Simulation summary

According to SOGGA, a neutral Al vacancy (4-fold site) in La2Zn5Al3 in P-4m2 (40-atom cell) has a mean density of states in a window of roughly ±0.4 eV centred on EF of 0.520 states/eV per atom.